monoclinic ZrO₂, Ta_Zr-N_O complex, charge -1, spin 1/2, on the O site with 4 Zr at a mean 2.21 Å, about C1 symmetry, nucleus: Zr with 7 O at 2.05 to 2.29 Å, 3.48 Å from the atom with the most spin by r²SCAN on HSE06 geometries (remark: not checked against measurements) => quadrupole coupling eQVzz/h of ⁹¹Zr -20.6 MHz